Calculations on SrLa in P4/nmm (on the lattice of CaLa) with PBEsol yield an average nearest-neighbor distance ⟨dNN⟩ of 3.577 Å and a mean distance between the strontium site and the 12 closest atoms of 3.855 Å.